Computed values

MgSi2O5 (space group Cmcm); DFT-r2SCAN; ρ: 3.513 g/cc; average nearest-neighbor distance ⟨d_NN⟩: 1.731 Å; lattice parameter a: 3.188 Å; length of lattice vector b: 9.897 Å; length of lattice vector c: 9.616 Å; ⟨d_NN⟩ (Si site, 6-fold coordination): 1.877 Å
TlGeSbBr6 (space group P312); vdW-DF2 (remark: doubtful: it relaxed to a cell whose proportions differ from the given one's by over 8%); calculated band gap: 1.94 eV